1. SrBiBS4 in C2/m, -2.4% biaxial strain in the (100) plane: DFT (r2SCAN) static dielectric constant 27.3